First-principles data

Task: estimate the PET-MAD-S 1.6 (machine-learned potential) result for AgGaB4C4 (space group P2/m).
Answer: heat of formation 0.13 eV per atom

Task: estimate the PBE result for Bi$_{3}$Sb$_{5}$ (space group R3m) (remark: doubtful: the gap is so narrow that the bands may be crossed or inverted).
Answer: calculated band-gap energy 0.05 eV

Task: estimate the HSE06 result for WSnS$_{4}$ (space group P$\bar{3}$m1) (remark: doubtful: the step to a band edge, which was taken from another method's bands, may not hold here).
Answer: calculated min. direct gap 1.562 eV

Q: What does PET-MAD-S 1.6+D3(BJ) (machine-learned potential) give for PtS2 (space group P-3m1) (-0.8% uniaxial strain along [1-100]) (remark: doubtful: it relaxed to a cell whose proportions differ from the given one's by over 8%)?
A: The lowest ω$_{opt}$(Γ) (< 0 if imaginary) is 303.5 cm-1.

Task: estimate the EAM (force field) result for Fe$_{9}$CoPtPd (space group Pm) (-0.8% uniaxial strain parallel to [001]).
Answer: volume per atom 11.7 Å^3/atom

Task: estimate the PBEsol result for MnFe$_{3}$ (space group Cmmm).
Answer: electronic DOS in a window of about ±0.2 eV centered on the Fermi energy 1.023 states/eV per atom, average Fermi velocity 2.994 10⁵ m/s, spin polarisation of the electronic states near the Fermi level 43.12 % and highest spin moment of any atom 2.284 μB

Q: What does SevenNet-l3i5+D3(BJ) (machine-learned potential) give for Zn$_{3}$AlGaO$_{6}$ (space group R3m)?
A: The lowest ω$_{opt}$(Γ) (< 0 if imaginary) is 54.35 cm-1.

Task: estimate the GW (G0W0 from PBE) result for In$_{2}$GaP$_{3}$ (space group P3m1).
Answer: calculated band-gap energy 1.23 eV

Q: What does PBE give for a 2D sheet of TaMoS$_{4}$ (ε$_{yy}$ = +1%, other strain components zero, y in-plane and ⊥ shortest lattice vector)?
A: The WF is 5.98 eV.

Q: What does PBE give for Ba$_{2}$ZrSi$_{2}$O$_{8}$ (space group P4bm) (under biaxial strain of -3% in the (001) plane)?
A: The relative change in the (001) interplanar spacing is 3.328 %.

Q: What does PBE+D3(BJ) give for a 2D sheet of ordered MgCl$_{0.5}$Br$_{1.5}$?
A: The conduction band minimum below the vacuum level is 2.39 eV.

Task: estimate the PBEsol result for a 2D sheet of Cr$_{3}$Se$_{4}$ (uniaxial Δa/a$_{0}$ = +2%, with a the shortest lattice vector).
Answer: mean NN distance 2.495 Å, out-of-plane distance between the outermost atoms 8.956 Å, smallest first-neighbour distance of selenium 2.432 Å, largest Se–ligand distance in the first coordination shell 2.688 Å and in-plane strain perpendicular to the loading direction -0.530 %

Task: estimate the PBE result for AgAl (space group R$\bar{3}$m) (+0.8% uniaxial strain parallel to [0001]).
Answer: lowest ω$_{opt}$(Γ) (< 0 if imaginary) 119.5 cm-1

Task: estimate the vdW-DF result for ZrOS (space group P3m1) (remark: without LO-TO splitting).
Answer: highest optical phonon frequency at Γ 407 cm-1

Q: What does PBEsol give for ordered Sc$_{0.6}$In$_{0.4}$N (space group R$\bar{3}$m)?
A: The average electron effective mass is 0.37 m₀.

Q: What does LDA give for a 2D sheet of MoSeTe?
A: The conduction band minimum below the vacuum level is 4.17 eV.